r2SCAN on r2SCAN+rVV10 geometries gives a surface Mo atom (bonded to 2 O and 10 Mo, and to Cl of the adsorbate; 1.1 Å below the adsorbate-free surface's top heavy atom; one of 2 alike) beside reacted TaCl5 (split into Cl4Ta (on Mo and O) and Cl (on Mo)) on Mo(110) surface with a 1/2 ML (2×1) oxygen overlayer in threefold sites (adsorbed at an areal density of 0.89/nm²) (remark: other products may be lower) a ground-state QTAIM charge of Mo of 0.67 e, a Bader atomic charge q(Mo) in the core-hole final state, hole charge counted of 0.21 e and a peak-to-peak variation of the initial-state molybdenum 3d5/2 shift among like atoms of 0.18 eV.